compound  space group  system  functional  result
MnPd$_2$Ga  I4/mmm  -  HSE06  density of states within about 0.2 eV of the Fermi energy 0.309 states/eV per atom; spin polarisation in the vicinity of the Fermi level -0.36 %; maximum site-projected spin moment 4.373 μB
PtPb$_2$  I4/mcm  (100) slab, 10.5 Å thick film  r²SCAN+SOC  density of states within about 0.2 eV of the Fermi energy 0.554 states/eV per atom
MoSiC2  R3m  (11-20) surface, 9.3 Å film  r²SCAN  density of states within about 0.2 eV of the Fermi energy 0.422 states/eV per atom
Hf$_2$CoAu  P2$_1$/m  (010) slab, 8.3 Å thick film  LDA  density of states within about 0.2 eV of the Fermi energy 0.780 states/eV per atom
AuBi  -  (001) film, about 12 Å thick, with Cu for the outermost Au  r²SCAN  density of states within about 0.2 eV of the Fermi energy 0.387 states/eV per atom
Dy$_2$Pd$_2$Cd  P4/mbm  -  PBEsol  density of states within about 0.2 eV of the Fermi energy 3.109 states/eV per atom; spin polarisation in the vicinity of the Fermi level -83.78 %; maximum site-projected spin moment 4.616 μB
CaCuBi  P63mc  -  BEEF-vdW  density of states within about 0.2 eV of the Fermi energy 0.067 states/eV per atom
IrRhZnSn  -  (110) film, about 9 Å thick  r²SCAN  density of states within about 0.2 eV of the Fermi energy 0.537 states/eV per atom
ordered Zr$_{0.5}$Ti$_{0.5}$Si$_2$  Pmma  (110) slab, 7.6 Å thick film  LDA  density of states within about 0.2 eV of the Fermi energy 0.385 states/eV per atom
RuB (ruthenium monoboride)  P6$_3$/mmc  -  r²SCAN+SOC  density of states within about 0.2 eV of the Fermi energy 0.239 states/eV per atom; avg. Fermi velocity v$_F$ 7.143 10⁵ m/s
MgSnP  P4/nmm  -  HSE06  density of states within about 0.2 eV of the Fermi energy 0.203 states/eV per atom
LaZn$_2$In  Pmma  (001) slab, 23.0 Å thick film  r²SCAN+SOC  density of states within about 0.2 eV of the Fermi energy 0.417 states/eV per atom
Ta$_2$RuSi$_2$  C2/m  -  r²SCAN+rVV10  density of states within about 0.2 eV of the Fermi energy 0.395 states/eV per atom
Ti$_4$N$_5$  I4/m  (100) slab, 6.6 Å thick film  optB88-vdW  density of states within about 0.2 eV of the Fermi energy 0.236 states/eV per atom
MnNiCu$_2$  I4/mmm  (100) slab, 7.0 Å thick film  HSE12s  density of states within about 0.2 eV of the Fermi energy 0.321 states/eV per atom; spin polarisation in the vicinity of the Fermi level -13.18 %; maximum site-projected spin moment 4.410 μB
Mg4ZnIn5  P-1  (100) surface, 10.1 Å film  rev-vdW-DF2  density of states within about 0.2 eV of the Fermi energy 0.397 states/eV per atom